alpha-PbSnF4 (P4/nmm): calculated and measured properties

Lattice constant a: expt.: 4.22 Å (tetragonal); 4.226 Å (tetragonal, 300 K, neutron diffraction) | calculated: rev-vdW-DF2 4.369 Å; r2SCAN+rVV10 4.263 Å
Lattice constant c: expt.: 11.441 Å (tetragonal, 300 K, neutron diffraction); 11.415 Å (tetragonal) | calculated: rev-vdW-DF2 10.19 Å; r2SCAN+rVV10 10.31 Å
Density: expt.: 6.57 g/cm³ (tetragonal, X-ray density) | calculated: DFT (PBEsol) 6.92 g/cm³; DFT (r2SCAN) 6.84 g/cm³; r2SCAN+rVV10 7.12 g/cm³; optB86b-vdW 6.86 g/cm³; rev-vdW-DF2 6.77 g/cm³